Relaxed structures from a DFT study of a Si vacancy near the interface of nitrided SiO2 on the polar faces of 4H-SiC

They can include metastable forms and reference structures, such as a clean host or a free molecule. Learned potentials proposed many of the starting structures, and made any amorphous part.

A periodic cell (C83H3N13O62Si121, net moment 2 μB), relaxed in r2SCAN:
282
Lattice="11.0972 0 0 -0.4268 11.089 0 -0.4669 -0.38 26.8402" pbc="T T T"
C 7.988 0.705 0.545
C 2.028 2.062 0.719
C 3.288 7.289 0.695
C 0.211 7.951 0.685
C 10.132 2.942 0.797
C 6.342 6.518 0.756
N 5.007 1.381 0.923
C 1.218 5.061 0.864
N 8.377 8.789 0.885
N 5.407 9.569 0.865
N 2.452 10.253 0.942
N 10.546 10.974 0.898
N 7.096 3.611 0.97
N 4.195 4.287 0.973
N 9.253 5.827 1.004
Si 9.731 1.138 1.309
Si 6.683 1.906 1.35
Si 5.029 7.856 1.28
Si 1.996 8.554 1.33
Si 10.048 9.292 1.294
Si 7.106 10.011 1.253
Si 1.579 0.327 1.363
Si 3.76 2.592 1.363
Si 0.765 3.335 1.427
Si 8.778 4.139 1.429
Si 5.844 4.78 1.436
Si 2.946 5.517 1.428
Si 8.051 7.079 1.402
Si 4.141 10.761 1.361
Si -0.156 6.253 1.464
C 9.685 1.138 3.212
C 6.712 1.861 3.241
C 4.996 7.777 3.196
C 1.995 8.5 3.227
C 10.128 9.243 3.208
C 7.131 10.033 3.183
C 4.145 10.737 3.248
C 1.58 0.382 3.251
C 3.715 2.595 3.259
C 0.747 3.338 3.292
C 8.833 4.092 3.296
C 5.858 4.832 3.301
C 2.885 5.567 3.295
C -0.117 6.292 3.315
C 7.982 7.061 3.276
Si 8.839 10.491 3.843
Si 6.279 0.145 3.876
Si 3.29 0.873 3.89
Si 0.302 1.609 3.884
Si 8.409 2.357 3.888
Si 5.429 3.094 3.898
Si 2.456 3.832 3.912
Si 10.548 4.565 3.92
Si 7.559 5.332 3.919
Si 4.586 6.067 3.904
Si 1.593 6.79 3.906
Si 9.692 7.542 3.902
Si 6.702 8.302 3.857
Si 3.713 9.01 3.861
Si 0.724 9.742 3.871
C 6.278 0.144 5.778
C 3.293 0.878 5.784
C 0.302 1.612 5.775
C 8.414 2.357 5.781
C 5.436 3.099 5.787
C 2.45 3.839 5.795
C 10.549 4.574 5.798
C 7.559 5.329 5.8
C 4.583 6.069 5.792
C 1.59 6.795 5.795
C 9.69 7.542 5.788
C 6.698 8.288 5.766
C 3.714 9.009 5.77
C 0.73 9.741 5.769
C 8.838 10.486 5.75
Si 1.584 0.376 6.394
Si 9.691 1.116 6.39
Si 6.709 1.865 6.414
Si 3.732 2.606 6.407
Si 0.737 3.342 6.403
Si 8.835 4.089 6.404
Si 5.855 4.83 6.42
Si 2.878 5.568 6.411
Si -0.126 6.309 6.406
Si 7.981 7.054 6.413
Si 4.998 7.79 6.414
Si 2.011 8.518 6.416
Si 10.119 9.264 6.405
Si 7.13 10.005 6.401
Si 4.144 10.735 6.409
C 1.587 0.374 8.274
C 9.691 1.113 8.269
C 6.708 1.869 8.306
C 3.739 2.612 8.285
C 0.736 3.347 8.283
C 8.829 4.096 8.279
C 5.851 4.83 8.31
C 2.881 5.569 8.29
C -0.131 6.315 8.283
C 7.983 7.05 8.306
C 4.998 7.786 8.307
C 2.01 8.518 8.315
C 10.12 9.267 8.298
C 7.127 10.004 8.296
C 4.143 10.734 8.308
Si -0.115 -0.097 8.926
Si 7.989 0.637 8.933
Si 4.999 1.373 8.94
Si 2.038 2.093 8.876
Si 10.096 2.846 8.866
Si 7.133 3.6 8.936
Si 4.147 4.335 8.947
Si 1.166 5.105 8.887
Si 9.27 5.813 8.931
Si 6.276 6.555 8.945
Si 3.294 7.286 8.948
Si 0.294 8.029 8.941
Si 8.41 8.778 8.929
Si 5.423 9.504 8.947
Si 2.433 10.243 8.949
C 2.048 2.091 10.73
C 10.089 2.845 10.717
C -0.108 -0.086 10.829
C 7.991 0.643 10.833
C 4.993 1.373 10.839
C 7.139 3.606 10.834
C 1.168 5.121 10.751
C 9.274 5.81 10.837
C 6.28 6.555 10.846
C 0.281 8.025 10.848
C 8.407 8.784 10.816
C 4.15 4.339 10.859
C 3.291 7.276 10.855
C 5.417 9.495 10.852
C 2.425 10.239 10.863
Si 0.736 3.347 11.15
Si 9.714 1.151 11.439
Si 6.702 1.881 11.446
Si 8.868 4.073 11.442
Si 7.996 7.059 11.447
Si 1.59 0.412 11.483
Si 3.704 2.61 11.464
Si 5.867 4.832 11.484
Si 2.847 5.553 11.495
Si -0.119 6.289 11.49
Si 4.992 7.763 11.503
Si 1.98 8.506 11.47
Si 10.12 9.288 11.453
Si 7.126 10.009 11.461
Si 4.139 10.732 11.472
C 0.733 3.372 12.875
C 9.731 1.189 13.343
C 6.687 1.894 13.318
C 8.007 7.064 13.318
C 2.104 8.331 13.314
C 9.951 9.266 13.303
C 1.649 0.649 13.368
C 3.702 2.631 13.377
C 8.901 4.06 13.364
C 5.907 4.844 13.402
C 2.83 5.508 13.445
C 4.984 7.734 13.433
C 7.118 10.024 13.351
C 4.14 10.719 13.37
C -0.131 6.26 13.452
Si 0.347 1.875 13.902
Si 8.407 2.37 13.938
Si 2.216 3.742 13.897
Si -0.379 4.403 13.91
Si 7.662 5.339 13.932
Si 6.262 0.171 13.958
Si 3.345 0.896 14.022
Si 5.431 3.141 13.997
Si 9.7 7.587 13.987
Si 6.718 8.279 13.986
Si 3.696 9 13.971
Si 8.828 10.578 13.97
Si 4.557 5.975 14.069
Si 1.548 6.728 14.108
C 0.734 3.32 15.198
O 7.947 5.454 15.549
H 6.734 8.275 15.468
O 3.644 0.98 15.648
O 8.391 2.201 15.579
O 3.498 8.936 15.593
O 8.564 10.749 15.603
N 6.31 0.417 15.702
O 4.541 5.686 15.713
N 9.555 7.758 15.709
N 5.382 3.113 15.759
N 1.577 6.823 15.893
N 0.77 9.418 16.099
Si 7.932 0.761 16.21
Si 5.068 1.473 16.302
H 0.716 3.284 16.287
Si 8.994 6.296 16.449
Si 2.174 8.42 16.371
Si 5.004 4.496 16.744
O 10.35 5.39 16.712
Si -0.627 8.705 16.837
Si 0.585 6.208 17.231
O 6.111 5.168 17.733
O 7.925 0.866 17.791
O 3.902 3.92 17.832
O 8.218 6.758 17.761
O 4.933 1.523 17.921
O -0.066 7.562 17.867
O 2.675 8.27 17.884
O 9.712 9.635 17.919
Si 6.871 6.342 18.539
O 1.175 5.588 18.634
O 5.954 7.67 18.71
O 0.283 0.611 18.842
Si 3.994 2.577 18.753
O 2.527 1.931 18.939
Si 7.616 0.394 19.296
O 2.06 10.348 19.312
O 6.039 10.332 19.343
Si 9.994 10.459 19.275
Si 2.496 8.791 19.392
Si 1.742 0.682 19.55
O 9.004 -0.192 19.843
Si 5.551 8.83 19.77
O 7.436 5.801 19.946
Si 0.689 6.333 20.043
O 7.373 1.743 20.148
O 10.149 6.175 20.145
O 1.449 7.79 20.132
O 3.964 8.78 20.06
O 4.596 2.807 20.226
O -0.39 9.788 20.604
Si 8.8 5.506 20.771
O 8.909 3.879 20.89
O 1.477 0.808 21.159
O 6.267 8.433 21.157
Si 7.888 2.705 21.358
O 1.2 5.605 21.406
Si 5.101 2.614 21.746
Si 0.223 10.665 21.85
O 6.518 3.386 21.917
O 5.416 1.071 22.154
O 8.565 6.14 22.229
O 7.63 10.398 22.186
O 8.614 1.827 22.513
Si 6.621 9.193 22.522
O 10.547 0.099 22.774
O 3.954 3.117 22.752
O 1.253 9.885 22.828
Si 8.982 0.33 23.014
Si 1.288 5.769 23.007
O 5.314 9.807 23.24
O 2.343 6.914 23.442
Si 5.278 0.231 23.532
Si 7.724 6.598 23.508
O 7.324 8.149 23.49
O 1.816 4.37 23.594
O 6.396 5.685 23.67
O -0.107 6.132 23.727
O 3.72 0.209 23.883
Si 3.177 3.653 24.052
Si 2.037 10.344 24.178
O 8.642 0.013 24.584
O 4.588 7.304 24.685
O 6.149 0.861 24.768
O 4.203 4.664 24.788
Si 5.295 5.849 24.831
O 8.631 6.516 24.823
Si 2.991 7.51 24.789
O 2.576 9.044 24.948
O 1.506 0.119 25.142
O 2.654 2.515 25.076
Si 10.128 6.047 25.096
O -0.053 2.149 25.209
O 8.27 2.37 25.348
Si 7.606 0.866 25.512
O 9.996 4.463 25.459
Si 1.423 1.644 25.687
Si 9.738 2.908 25.82
O 2.532 6.685 26.119
O -0.284 7.146 26.114
O 6.131 5.862 26.207
H 0.798 4.686 26.615

A periodic cell (C83H3N13O62Si121, charge -2, net moment 2 μB), relaxed in r2SCAN:
282
Lattice="11.0972 0 0 -0.4268 11.089 0 -0.4669 -0.38 26.8402" pbc="T T T"
C 7.988 0.708 0.54
C 2.027 2.065 0.716
C 3.286 7.292 0.691
C 0.208 7.953 0.68
C 10.13 2.945 0.796
C 6.338 6.52 0.753
N 5.006 1.384 0.92
C 1.216 5.064 0.862
N 8.375 8.792 0.882
N 5.406 9.572 0.863
N 2.451 10.256 0.94
N 10.545 10.977 0.895
N 7.095 3.615 0.967
N 4.194 4.291 0.97
N 9.251 5.829 1
Si 9.729 1.141 1.31
Si 5.026 7.859 1.282
Si 1.995 8.557 1.331
Si 10.047 9.295 1.297
Si 7.104 10.014 1.256
Si 1.578 0.33 1.365
Si 6.682 1.909 1.351
Si 3.759 2.595 1.365
Si 0.764 3.339 1.428
Si 8.777 4.142 1.432
Si 5.842 4.783 1.439
Si 2.945 5.521 1.43
Si 8.049 7.082 1.402
Si 4.14 10.764 1.363
Si -0.158 6.256 1.465
C 1.579 0.385 3.248
C 9.684 1.141 3.21
C 6.711 1.864 3.238
C 4.994 7.78 3.194
C 1.994 8.503 3.224
C 10.127 9.246 3.205
C 7.13 10.037 3.181
C 4.144 10.741 3.245
C 3.715 2.598 3.256
C 0.747 3.341 3.289
C 8.832 4.096 3.294
C 5.856 4.835 3.299
C 2.884 5.571 3.292
C -0.118 6.295 3.311
C 7.98 7.064 3.272
Si 8.839 10.495 3.849
Si 6.278 0.148 3.881
Si 3.289 0.877 3.896
Si 0.301 1.612 3.888
Si 8.408 2.361 3.892
Si 5.428 3.097 3.903
Si 2.455 3.836 3.916
Si 10.548 4.569 3.924
Si 7.557 5.336 3.924
Si 4.585 6.07 3.909
Si 1.592 6.794 3.911
Si 9.691 7.546 3.907
Si 6.701 8.305 3.862
Si 3.712 9.014 3.867
Si 0.723 9.745 3.876
C 8.838 10.489 5.747
C 6.277 0.148 5.776
C 3.293 0.882 5.782
C 0.302 1.616 5.772
C 8.413 2.361 5.779
C 5.435 3.103 5.785
C 2.45 3.842 5.791
C 10.549 4.579 5.795
C 7.559 5.333 5.798
C 4.583 6.073 5.79
C 1.59 6.799 5.793
C 9.69 7.546 5.786
C 6.698 8.292 5.763
C 3.714 9.012 5.768
C 0.729 9.744 5.766
Si 1.583 0.379 6.403
Si 9.691 1.12 6.398
Si 6.709 1.869 6.423
Si 3.731 2.61 6.416
Si 0.736 3.346 6.411
Si 8.835 4.094 6.413
Si 5.854 4.834 6.43
Si 2.878 5.571 6.42
Si -0.127 6.313 6.416
Si 7.981 7.058 6.423
Si 4.999 7.794 6.423
Si 2.01 8.522 6.428
Si 10.119 9.267 6.415
Si 7.13 10.009 6.41
Si 4.144 10.738 6.419
C 1.587 0.377 8.271
C 9.691 1.118 8.265
C 6.708 1.874 8.304
C 3.739 2.616 8.283
C 0.737 3.352 8.278
C 8.829 4.102 8.277
C 5.851 4.835 8.31
C 2.882 5.572 8.287
C -0.131 6.321 8.281
C 7.984 7.054 8.304
C 5 7.79 8.304
C 2.01 8.521 8.313
C 10.121 9.272 8.295
C 7.128 10.008 8.293
C 4.142 10.738 8.306
Si -0.116 -0.094 8.941
Si 7.99 0.64 8.942
Si 4.998 1.376 8.949
Si 2.037 2.096 8.888
Si 10.096 2.851 8.873
Si 7.134 3.605 8.947
Si 1.167 5.111 8.898
Si 9.272 5.819 8.945
Si 8.413 8.783 8.945
Si 4.147 4.339 8.959
Si 6.278 6.561 8.96
Si 3.296 7.289 8.962
Si 0.294 8.035 8.961
Si 5.424 9.507 8.959
Si 2.431 10.246 8.966
C 2.046 2.091 10.729
C 10.089 2.853 10.714
C 1.171 5.128 10.749
C -0.11 -0.08 10.822
C 7.992 0.648 10.83
C 4.993 1.376 10.836
C 7.142 3.611 10.833
C 9.278 5.817 10.838
C 6.284 6.562 10.849
C 3.293 7.28 10.848
C 0.281 8.031 10.848
C 8.414 8.792 10.812
C 4.152 4.342 10.86
C 5.418 9.5 10.852
C 2.423 10.241 10.861
Si 0.739 3.354 11.156
Si 9.718 1.155 11.447
Si 1.583 0.406 11.515
Si 6.702 1.883 11.452
Si 3.701 2.611 11.474
Si 8.873 4.082 11.454
Si 5.87 4.839 11.495
Si 2.849 5.561 11.51
Si -0.113 6.301 11.512
Si 8.005 7.075 11.464
Si 4.988 7.768 11.519
Si 1.978 8.507 11.502
Si 10.13 9.3 11.51
Si 7.133 10.009 11.473
Si 4.134 10.732 11.483
C 0.73 3.38 12.875
C 9.729 1.199 13.336
C 6.687 1.897 13.316
C 8.025 7.079 13.324
C 2.094 8.343 13.313
C 10.041 9.312 13.322
C 1.628 0.619 13.374
C 3.703 2.625 13.376
C 8.904 4.069 13.367
C 5.913 4.849 13.403
C 2.833 5.508 13.447
C 4.987 7.743 13.44
C 7.125 10.035 13.353
C 4.136 10.72 13.367
C -0.123 6.274 13.452
Si 6.261 0.164 13.948
Si 0.358 1.867 13.89
Si 8.413 2.374 13.933
Si 2.219 3.747 13.893
Si -0.368 4.42 13.915
Si 7.674 5.362 13.937
Si 3.319 0.883 14.015
Si 5.428 3.144 13.99
Si 9.734 7.656 13.998
Si 6.726 8.286 13.985
Si 3.664 8.998 13.982
Si 8.876 10.556 13.956
Si 4.556 5.984 14.067
Si 1.559 6.759 14.126
C 0.742 3.314 15.19
H 6.737 8.286 15.467
O 3.646 0.989 15.638
O 8.387 2.204 15.576
O 7.95 5.476 15.552
O 3.471 8.961 15.595
O 8.575 10.754 15.591
N 6.315 0.414 15.695
O 4.56 5.684 15.711
N 9.572 7.786 15.72
N 5.386 3.109 15.755
N 1.598 6.823 15.892
Si 7.942 0.752 16.19
Si 5.07 1.465 16.284
H 0.731 3.28 16.279
N 0.796 9.533 16.311
Si 9.026 6.327 16.431
Si 2.095 8.516 16.385
Si 5.003 4.49 16.733
O 10.363 5.382 16.671
Si -0.548 8.758 16.851
Si 0.604 6.216 17.185
O 6.102 5.146 17.745
O 7.93 0.857 17.779
O 3.896 3.906 17.822
O 8.243 6.71 17.773
O 4.938 1.512 17.91
O -0.084 7.521 17.88
O 2.746 8.215 17.867
O 9.606 9.533 17.973
Si 6.885 6.322 18.521
O 1.168 5.561 18.61
Si 3.978 2.556 18.724
O 5.981 7.66 18.7
O 0.287 0.539 18.811
O 2.516 1.902 18.913
Si 7.633 0.39 19.28
Si 2.526 8.758 19.345
Si 9.975 10.408 19.254
O 2.111 10.326 19.352
O 6.066 10.317 19.352
Si 1.743 0.632 19.504
Si 5.562 8.812 19.754
O 9.027 -0.138 19.869
O 7.418 5.788 19.953
Si 0.679 6.345 19.98
O 7.35 1.739 20.136
O 10.138 6.173 20.145
O 1.466 7.782 20.117
O 3.985 8.752 20.066
O 4.569 2.786 20.212
O -0.412 9.759 20.612
Si 8.793 5.503 20.753
O 8.9 3.872 20.889
O 1.46 0.798 21.121
O 6.278 8.417 21.152
Si 7.875 2.698 21.338
O 1.179 5.617 21.375
Si 5.088 2.599 21.72
Si 0.215 10.661 21.819
O 6.503 3.374 21.905
O 5.407 1.059 22.147
O 8.56 6.125 22.227
O 7.632 10.386 22.193
O 8.597 1.822 22.505
Si 6.621 9.181 22.511
O 3.952 3.103 22.745
O 10.551 0.105 22.768
O 1.246 9.896 22.821
Si 8.987 0.33 22.998
Si 1.277 5.772 22.965
O 5.316 9.798 23.238
O 2.334 6.908 23.433
Si 5.279 0.223 23.523
Si 7.72 6.589 23.497
O 7.316 8.14 23.493
O 1.809 4.372 23.559
O 6.389 5.68 23.67
O -0.107 6.131 23.721
O 3.725 0.202 23.894
Si 3.165 3.656 24.028
Si 2.03 10.345 24.166
O 8.651 0.023 24.578
O 4.576 7.305 24.678
O 6.152 0.855 24.76
O 4.187 4.668 24.772
Si 5.283 5.85 24.823
O 8.627 6.507 24.817
Si 2.977 7.506 24.778
O 2.558 9.039 24.939
O 1.508 0.122 25.142
O 2.639 2.527 25.064
Si 10.128 6.048 25.085
O -0.059 2.147 25.209
O 8.266 2.376 25.348
Si 7.609 0.866 25.503
O 9.999 4.464 25.456
Si 1.42 1.647 25.683
Si 9.735 2.91 25.819
O 2.527 6.686 26.115
O -0.29 7.149 26.108
O 6.115 5.862 26.203
H 0.797 4.69 26.613

A periodic cell (C83H3N13O62Si121), relaxed in r2SCAN:
282
Lattice="11.0972 0 0 -0.4268 11.089 0 -0.4669 -0.38 26.8402" pbc="T T T"
C 7.995 0.7 0.553
C 2.041 2.059 0.711
C 3.299 7.287 0.698
C 0.219 7.947 0.69
C 10.141 2.938 0.801
C 6.352 6.512 0.759
N 5.019 1.376 0.929
C 1.228 5.057 0.865
N 8.387 8.784 0.892
N 5.42 9.563 0.871
N 2.464 10.248 0.943
N 10.556 10.97 0.9
N 7.108 3.605 0.978
N 4.208 4.283 0.974
N 9.262 5.822 1.01
Si 9.741 1.133 1.314
Si 5.041 7.85 1.287
Si 2.008 8.549 1.335
Si 10.059 9.287 1.302
Si 7.117 10.004 1.263
Si 1.591 0.324 1.362
Si 6.694 1.901 1.362
Si 3.772 2.587 1.366
Si 0.777 3.331 1.428
Si 8.789 4.134 1.439
Si 5.856 4.775 1.443
Si 2.958 5.513 1.429
Si 8.061 7.074 1.409
Si 4.154 10.756 1.367
Si -0.146 6.248 1.47
C 9.699 1.131 3.218
C 5.01 7.77 3.204
C 2.008 8.494 3.231
C 10.14 9.237 3.215
C 7.145 10.026 3.192
C 1.594 0.377 3.25
C 6.727 1.854 3.25
C 3.729 2.59 3.262
C 0.761 3.332 3.294
C 8.846 4.085 3.305
C 5.872 4.826 3.309
C 2.899 5.561 3.296
C -0.105 6.285 3.32
C 7.995 7.055 3.285
C 4.159 10.731 3.253
Si 6.295 0.137 3.886
Si 3.304 0.867 3.894
Si 0.316 1.602 3.888
Si 8.424 2.35 3.899
Si 5.444 3.087 3.905
Si 2.47 3.827 3.917
Si 10.562 4.559 3.926
Si 7.574 5.326 3.931
Si 4.599 6.06 3.912
Si 1.606 6.782 3.909
Si 9.706 7.536 3.912
Si 6.716 8.295 3.869
Si 3.727 9.003 3.867
Si 0.737 9.737 3.875
Si 8.854 10.485 3.854
C 6.299 0.134 5.787
C 3.311 0.87 5.786
C 0.319 1.604 5.779
C 8.433 2.346 5.793
C 5.456 3.09 5.792
C 2.466 3.831 5.8
C 10.565 4.566 5.803
C 7.578 5.322 5.813
C 4.597 6.06 5.801
C 1.604 6.784 5.796
C 9.707 7.535 5.8
C 6.714 8.28 5.781
C 3.73 9.001 5.773
C 0.745 9.734 5.771
C 8.856 10.478 5.763
Si 1.601 0.368 6.398
Si 9.713 1.107 6.408
Si 6.729 1.855 6.427
Si 3.751 2.597 6.409
Si 0.751 3.333 6.409
Si 8.854 4.078 6.418
Si 5.872 4.821 6.427
Si 2.891 5.56 6.422
Si -0.11 6.297 6.415
Si 7.999 7.05 6.429
Si 5.011 7.783 6.425
Si 2.024 8.507 6.413
Si 10.138 9.258 6.416
Si 7.151 9.996 6.42
Si 4.164 10.727 6.412
C 1.611 0.364 8.274
C 9.72 1.1 8.292
C 6.733 1.856 8.32
C 3.761 2.604 8.281
C 0.751 3.334 8.284
C 8.851 4.08 8.294
C 5.871 4.821 8.315
C 2.891 5.561 8.305
C -0.115 6.298 8.294
C 8.002 7.047 8.327
C 5.008 7.779 8.321
C 2.021 8.503 8.302
C 10.145 9.261 8.312
C 7.156 9.993 8.32
C 4.167 10.726 8.304
Si 5.017 1.364 8.944
Si 2.058 2.087 8.871
Si 10.122 2.83 8.892
Si 7.152 3.588 8.947
Si 4.165 4.327 8.946
Si 1.178 5.079 8.905
Si 9.284 5.797 8.94
Si 0.312 8.015 8.938
Si 2.457 10.224 8.932
Si -0.078 -0.107 8.957
Si 8.021 0.628 8.961
Si 6.288 6.547 8.95
Si 3.298 7.285 8.96
Si 8.446 8.775 8.962
Si 5.445 9.499 8.959
C 2.079 2.094 10.71
C 5.007 1.365 10.842
C 10.119 2.824 10.75
C 7.156 3.592 10.844
C 4.167 4.34 10.85
C 1.175 5.082 10.779
C 9.28 5.789 10.844
C 6.285 6.55 10.846
C 0.296 7.998 10.842
C 2.464 10.197 10.812
C -0.041 -0.1 10.875
C 8.036 0.634 10.866
C 3.278 7.285 10.882
C 8.464 8.783 10.875
C 5.447 9.492 10.864
Si 0.764 3.299 11.214
Si 8.001 7.044 11.438
Si 1.719 0.41 11.517
Si 9.782 1.129 11.5
Si 6.72 1.862 11.455
Si 3.712 2.613 11.458
Si 8.885 4.047 11.458
Si 5.878 4.821 11.48
Si 2.86 5.546 11.48
Si -0.114 6.262 11.48
Si 4.992 7.763 11.496
Si 1.965 8.512 11.479
Si 10.195 9.278 11.497
Si 7.156 10.002 11.482
Si 4.141 10.72 11.466
C 0.771 3.277 12.953
C 6.693 1.866 13.323
C 7.978 7.045 13.303
C 9.829 1.141 13.412
C 3.661 2.639 13.358
C 8.911 4.028 13.387
C 5.894 4.822 13.399
C 2.841 5.541 13.408
C -0.148 6.228 13.432
C 4.929 7.745 13.414
C 1.795 8.522 13.429
C 7.149 10.002 13.373
C 4.043 10.727 13.355
C 10.309 9.257 13.466
Si 3.032 0.943 13.932
Si 2.236 3.798 13.909
Si -0.357 4.372 13.921
Si 7.648 5.301 13.932
Si 9.655 7.515 13.948
Si 3.625 9.02 13.931
Si 6.205 0.151 13.953
Si 8.442 2.321 13.952
Si 5.401 3.102 13.99
Si 6.68 8.27 13.982
Si 8.878 10.549 14.024
Si 4.556 5.976 14.057
Si 1.536 6.662 14.087
C 0.585 9.142 14.126
Si 0.566 1.874 14.202
C 0.783 3.565 15.274
H 6.681 8.229 15.462
N 0.671 9.236 15.499
O 3.539 0.948 15.569
O 8.357 2.17 15.592
O 7.892 5.442 15.556
N 9.427 7.762 15.65
O 3.498 8.899 15.559
O 8.514 10.716 15.64
N 6.234 0.394 15.695
O 4.537 5.681 15.7
N 5.317 3.081 15.752
N 1.619 6.741 15.865
Si 7.854 0.742 16.206
Si 2.139 8.371 16.231
Si 4.94 1.431 16.255
H 0.804 3.624 16.362
Si 8.901 6.326 16.452
Si 10.412 8.773 16.617
Si 4.982 4.479 16.73
O 10.268 5.467 16.758
Si 0.553 6.246 17.172
O 0.006 7.72 17.641
O 6.097 5.157 17.718
O 9.955 9.832 17.73
O 7.835 0.869 17.784
O 3.89 3.937 17.844
O 8.134 6.837 17.752
O 2.443 8.574 17.77
O 4.776 1.477 17.878
Si 6.81 6.349 18.539
O 1.122 5.691 18.602
O 5.856 7.647 18.728
Si 3.949 2.584 18.75
O 0.166 0.786 18.949
O 2.442 2.071 19.029
Si 9.998 10.505 19.207
Si 7.569 0.322 19.267
Si 2.358 8.932 19.332
O 5.926 10.335 19.316
O 1.968 10.5 19.373
Si 1.642 0.83 19.633
Si 5.434 8.838 19.747
O 8.487 10.637 19.674
O 7.407 5.808 19.934
Si 0.639 6.402 20.021
O 1.339 7.886 20.047
O 3.837 8.804 19.95
O 10.102 6.217 20.094
O 7.454 1.653 20.167
O 4.64 2.754 20.197
O -0.405 9.852 20.56
Si 8.779 5.496 20.738
O 8.916 3.867 20.825
O 1.387 0.898 21.244
O 6.103 8.472 21.163
Si 7.927 2.679 21.336
O 1.174 5.701 21.381
Si 5.13 2.591 21.726
O 6.551 3.362 21.875
Si 0.186 10.678 21.855
O 7.576 10.423 22.131
O 5.446 1.056 22.166
O 8.571 6.083 22.218
O 8.662 1.83 22.509
Si 6.58 9.209 22.504
O 3.989 3.112 22.73
O 10.496 0.004 22.81
O 1.251 9.895 22.796
Si 8.941 0.31 23.008
Si 1.291 5.792 22.989
O 5.332 9.819 23.322
O 2.349 6.924 23.443
O 7.351 8.145 23.395
O 1.837 4.372 23.503
Si 7.732 6.592 23.481
Si 5.277 0.247 23.561
O 6.397 5.693 23.665
O -0.097 6.125 23.734
O 3.708 0.225 23.858
Si 3.184 3.659 24.012
Si 2.03 10.353 24.154
O 8.566 -0.013 24.564
O 4.596 7.314 24.685
O 6.114 0.904 24.804
O 4.193 4.678 24.76
Si 5.296 5.855 24.827
O 8.637 6.539 24.799
Si 2.999 7.523 24.789
O 2.577 9.058 24.926
O 2.643 2.536 25.045
O 1.503 0.129 25.121
Si 10.125 6.05 25.096
O -0.05 2.158 25.206
O 8.279 2.356 25.348
Si 7.585 0.868 25.525
O 9.979 4.467 25.458
Si 1.428 1.653 25.676
Si 9.739 2.908 25.823
O 2.539 6.701 26.119
O -0.286 7.143 26.118
O 6.127 5.853 26.206
H 0.805 4.685 26.615
